Computed values

## Na2InBiIBr5 (space group P1)
PET-OMat-S (machine-learned potential) results
bulk modulus: 14 GPa

## Ca4BaTe5 (space group I4/mmm)
DFT (PBEsol) results
remark: doubtful
static dielectric constant: 14.2

## Ti2SiC (space group P4/mmm), -1% uniaxial strain along [100]
SevenNet-l3i5 (machine-learned potential) results
volume: 13.6 Å³/atom

## Cs2Pb2I4ClBr (space group Amm2)
BEEF-vdW results
formation energy: -1.37 eV/atom